Computed values

ordered ZnS0.5Se0.5 [P-4m2, no. 115] was studied in HSE06, where its computed band gap equals 2.6 eV.
A 2D form of ordered As2Se1.5S1.5 (uniaxially strained by +2% along a shortest lattice vector) was studied in GLLB-SC, where its harmonic mean of the directional hole effective masses equals 0.599 m₀.
BaCl2 [Pnma] (-2.25% biaxial strain in the (100) plane) was studied in PBEsol+D3(BJ), where its harmonic mean of the directional hole effective masses equals 1.191 m₀, its strain energy per atom equals 6.724 meV atom⁻¹ and its ⟨σ∥⟩ (tension positive) equals -1.573 GPa.
Within rev-vdW-DF2, NbW2MoTe8 [P3m1] (at 4 GPa) is found to have a mean atomic volume of 24 Å³/atom.
Within PET-OMAD-S (machine-learned potential), TaPb2CGe2 [P3m1, no. 156] (remark: doubtful: it relaxed to a cell whose proportions differ from the given one's by over 8%) is found to have an E_form of 1.0 eV per atom.
HfSiO4 [P-421m] (on the lattice of HfTiO4) was studied in PBE, where its effective mass of electrons equals 0.45 m₀.
RbI [Fm-3m, no. 225] (lattice parameters set to KI values) was studied in r²SCAN, where its effective mass of electrons equals 0.32 m₀. As measured, unstrained RbI (Fm-3m) has an electron mass of 0.72 m_e (polaron mass, cyclotron resonance).
IrCoNiAl3 [P3m1, no. 156] was studied in PBE, where its mean atomic volume equals 13 Å³/atom.
Within TPSS, Cd3SeTe2 [Imm2, no. 44] is found to have a harmonic mean of the directional hole effective masses of 0.171 m₀.
Within rSCAN, MgBe2As2 [P-3m1, no. 164] is found to have a mean atomic volume of 16 Å³/atom.
Cs4Pb3GeBr12 [Im-3m, no. 229] was studied in HSE06@PBE, where its computed Eg^dir equals 1.890 eV.
Within PET-OMat-S (machine-learned potential), MnFe2Ni3 [P4/mmm] is found to have a bulk modulus B0 of 154 GPa.